Calculated properties

compound & space group & functional & result \\
\hline
brannerite-type ZnV$_2$O$_6$(2 0 1) surface & - & DFT (r2SCAN) & E$_{surf}$ 0.5 J m-2 \\
thiospinel CuTi2S4 & Fd-3m & r2SCAN, with independent particles & Im(ñ) of the film at 248 nm 1.88; refractive index n of the film at 248 nm 2.18 \\